Calculated properties

compound, space group, theory, remark, formation energy [eV per atom]
ordered Ta0.6Nb0.4N, P-6m2, HSE06, -, -1.3
Cu3Ti5, Im-3m, mBEEF, -, 0.0
Ga4ZrSc, Imm2, rev-vdW-DF2, doubtful: it includes the strain energy of another functional's geometry, -0.6
NiPt2Ti3Si3, P3m1, PET-OMat-S (machine-learned potential), -, -0.9
In5Sb3S3, Pmm2, PET-OMat-S (machine-learned potential), -, -0.3
La4N2O, R-3m, PBEsol, -, -1.7
SnBiTe3, P-31m, LDA, doubtful: it includes the strain energy of another functional's geometry, -0.1
TiCo6Si6, P6/mmm, PBEsol, -, -0.7
Mo3WTaS10, Cm, PET-OMat-S (machine-learned potential), doubtful: it includes the strain energy of another functional's geometry, -0.9
PtSn2VS8, Cm, MACE-MPA-0 (machine-learned potential), doubtful: it includes the strain energy of another functional's geometry, -0.4
BiFr2F6, P-3m1, r2SCAN-L, doubtful: it includes the strain energy of another functional's geometry, -2.5
Al3Au2RhZrHf2, Amm2, HSE06, doubtful: it includes the strain energy of another functional's geometry, -0.8
Zr5MnSb2, I4/mcm, MS-PBEl, doubtful: it includes the strain energy of another functional's geometry, -0.6
Zr5YN6, C2/m, r2SCAN, -, -1.9
YPo, Fm-3m, PBEsol, -, -1.0
CuAg4, R-3m, LDA, doubtful: it includes the strain energy of another functional's geometry, 0.1